CrInK2Cl6 (space group R-3m)
functional: r²SCAN+U
heat of formation: -1.64 eV/atom

Mn2Au5 (space group C2/m)
functional: GGA-PBE
heat of formation: -0.08 eV/atom

LiAlB4 (space group P6/mmm)
functional: GGA-PBE
heat of formation: -0.12 eV/atom

Ge5As2Te (space group Imm2)
functional: r²SCAN+rVV10
heat of formation: 0.01 eV/atom